Formula	Symmetry	Case	Method	Remark	Valence band maximum below the vacuum level [eV]
Ca4FeO5	I4/m	(100) surface, 11.0 Å film	r2SCAN	-	1.68
La3NPBi	P21/m	(110) surface, 7.7 Å film	HSE06	-	3.71
Ga4AlP3Sb2	Cm	(010) surface, 6.1 Å film	HSEsol+SOC	-	5.50
strontium sulphide	-	(001) thin film, with a thickness of about 15 Å	HSEsol	-	5.25
HfZrS2Se2	Cm	free-standing 2D crystal, 1-layer slab	vdW-DF3-opt2	-	6.04
MgCoO3	R-3	(0001) facet, t_film = 18.0 Å	HSE06	-	9.02
MnCr2O8	P-3	free-standing 2D crystal, number of layers: 2	r2SCAN	-	8.98
beta-lead(IV) oxide	P4_2/mnm	(1 0 0) facet, t_film = 7.5 Å	N12	-	7.56
In2S2Se	C2/c	(0 0 1) facet, t_film = 6.0 Å	LDA	-	5.87
Cu2ZnO3	Pmmn	(1 0 0) facet, t_film = 3.9 Å	vdW-DF3-opt2	-	5.79
Y2CN2O2	P-3m1	(11-20) surface, 3.7 Å film	HSE12	-	6.23
Pb2SeTe	P4/nmm	(1 1 0) facet, t_film = 9.4 Å	PBEsol	-	4.44
σ-nickel(II) pyrophosphate	-	(0 1 0) facet, t_film = 4.9 Å	r2SCAN	not the ground state	7.08
GaSF	Pnnm	free-standing 2D crystal, number of layers: 4	r²SCAN+D3(BJ)	-	8.69
CsYCdBr6	P312	(11-20) surface, 7.2 Å film	r2SCAN	-	7.02
In3Ga5Se4S4	Pm	free-standing 2D crystal, 1-layer slab	HISS	doubtful	6.75